Computed values

Within r²SCAN+rVV10//rev-vdW-DF2, MoF6 adsorbed on F-precovered Mo(321) with 10.8 F atoms per nm² (in-plane cell area 1.11 nm²) (remark: the same calculation in rev-vdW-DF2 missed its lab check on clean surfaces; it may split as it lands) is found to have an adsorption energy E_ads (negative = bound) of -1.50 eV.

A Si atom (in H3NSi3; bonded to H and N, and to 2 Ta of the surface) of reacted trisilylamine (split into H3NSi3 (on Ta) and 6 × H (on Ta)) on clean (110) surface of tantalum (0.81 nm⁻² coverage) was studied in RPBE ΔSCF on r²SCAN+rVV10 geometries (remark: not checked against measurements; other products may be lower), where its ΔBE(Si 2p3/2) vs. Si bonded to 3 H and N in SiH3(NSi2H6)(g) (adsorbate-free surface work function added) equals -2.92 eV.

Within r2SCAN meta-GGA, an O atom (bonded to 3 In and 1 Ga; 3.56 Å from the defect) at an O vacancy (charge 0; the missing O was bonded to 3 In and 1 Ga; nearest metals Ga at 1.6 Å, In at 2.0 Å, In at 2.3 Å, In at 2.7 Å and Ga at 3.4 Å) in amorphous In-Ga oxide (In:Ga = 3:1) (remark: such values missed their lab check; a learned potential made the glass; it may ionize in a larger cell) is found to have an electric quadrupole coupling constant C_Q of the O-17 nucleus of 2.57 MHz and an EFG asymmetry parameter η of 0.28.

the elementary step Ir(cyclo[CH2CHCHCHCHCH])(EtCp)(ads) → Ir(EtCp)(ads) + cyclo[CH2CHCHCHCHCH](ads) on Ir(111) was studied in harmonic transition-state theory on rev-vdW-DF2 (remark: this method missed its lab check on barriers; an adsorbate's ring lies on the surface, and has nearly left its metal), where its log₁₀ of the forward rate constant kf (s⁻¹) at 200 °C equals 6.9, its log₁₀ of the forward rate constant kf (s⁻¹) at 300 °C equals 7.9 and its log₁₀ of the forward rate constant kf (s⁻¹) at 400 °C equals 8.7.

the reaction MoO2Br2(g) + 9/2 N2H4(g) → MoN(s) + Br2(g) + 7 H2(g) + 4 N2(g) + 2 H2O(g) was studied in optB88-vdW//rev-vdW-DF2 (remark: this method missed its lab check, putting depositions too far uphill), where its reaction energy without zero-point or thermal corrections equals -0.87 eV, its reaction free energy at 200 °C with each gas at 1 bar equals -7.68 eV, its reaction free energy at 300 °C with each gas at 1 bar equals -8.72 eV and its reaction free energy at 400 °C with each gas at 1 bar equals -9.78 eV.

Substitutional La on the Hf site (La_Hf) in ferroelectric orthorhombic hafnium oxide (total magnetization (μB): 1 for q = 0, 0 for q = -1) was studied in HSE06 hybrid DFT (remark: the same atoms are lower as another defect; such values missed their lab check), where its energy of the effective phonon mode at charge 0, 1D configuration coordinate for the 0/-1 transition equals 28 meV, its E(q = -1, Req of q = 0) − E(q = -1, Req of q = -1) equals 1.55 eV, its Huang–Rhys factor on the q = -1 potential energy surface, starting from the q = 0 structure equals 44, its energy of the effective phonon mode at charge -1, 1D configuration coordinate for the 0/-1 transition equals 31 meV and its free-to-bound emission linewidth at 0 K (electron capture in charge state 0) equals 0.63 eV.

Within r²SCAN ΔSCF on HSE06+D3(BJ) geometries, an O atom (bonded to 3 Hf at 2.04 to 2.51 Å; 1.9 Å from the defect's centre; 2.8 Å into the amorphous HfO2 from the interface) at an O vacancy (charge +2; 2.1 Å into the amorphous HfO2 from the interface) in a stack of a-HfO2 on monolayer WS2 (remark: atoms' shifts narrowly missed their lab check; one small model of the interface; includes a wider rearrangement of the stack) is found to have an O 1s core-level shift with respect to the mean binding energy in the interior of a-HfO2 without the defect of 0.44 eV.

Within r²SCAN with semicore states, a Zn atom (bonded to 4 O at 1.90 to 2.00 Å) in Ga-Zn-O in the amorphous phase (Ga:Zn at. ratio 1:5) (undefected host, quenched structure no. 3) (remark: such values missed their lab check; a learned potential made the glass) is found to have a C_Q (e²qQ/h) of ⁶⁷Zn of -18.3 MHz.